ordered Ge$_{0.25}$Si$_{0.75}$O$_{2}$ (P3) was studied in PBE, where its lattice parameter along the a axis equals 5.125 Å, its c-axis length equals 8.788 Å, its calculated density equals 2.367 g/cc, its mean NN distance equals 1.632 Å and its average distance between Si and its 4 nearest neighbours equals 1.625 Å.